Simulation summary

AM05 predicts that Fe5Pt4Pd in Pmmm, no. 47 has a net moment of 1.6 μB per atom.
PBEsol gives EuCuSF in P4/nmm, no. 129 (+2% uniaxial strain along [001]) a net moment of 1.8 μB per atom.
TM gives Ca3FeRuO8 in R3m, no. 160 a net moment of 0.2 μB per atom.
optB88-vdW gives CoAuAl in F-43m (remark: not the ground state) a net moment of 0.5 μB per atom.
HSE06 predicts that NdZnIn3 in I4mm, no. 107 has a net moment of 0.6 μB per atom.
r²SCAN+rVV10 predicts that Mn5CoZn4 in P4/mmm, no. 123 has a net moment of 2.0 μB per atom.
r2SCAN gives ZrFe2In in P4/mmm, no. 123 (remark: doubtful: it relaxed to a cell whose proportions differ from the given one's by over 8%) a net moment of 1.1 μB per atom.
PBEsol predicts that MnPtNi2 in P4/mmm (remark: doubtful) has a net moment of 1.2 μB per atom.
HSE06 predicts that VW3O8 in Immm, no. 71 (-3.6% uniaxial strain along [001]) has a net moment of 0.1 μB per atom.
MS0 gives Co7Ir in I4/mmm, no. 139 a net moment of 1.7 μB per atom.
PBEsol gives MnNi7 in I4/mmm (on the lattice of MnFe7) a net moment of 0.8 μB per atom.
HSE06 predicts that Ti3Au2In in P4/mmm (at 8 GPa) (remark: doubtful) has a net moment of 0.5 μB per atom.
PBEsol+SOC predicts that Rb3RuH6 in Fm-3m, no. 225 (at 3 GPa) has a net moment of 0.1 μB per atom.
PBEsol gives Ca3Ni2O6 in R-3c, no. 167 a net moment of 0.2 μB per atom.
AM05 gives double perovskite Sr2CoOsO6 in I4/m, no. 87 a net moment of 0.4 μB per atom.
mBJ gives LaCrO3 (lanthanum orthochromite) in R-3c, no. 167 (+3% biaxial strain in the (10-10) plane, other dimensions held) a net moment of 0.0 μB per atom.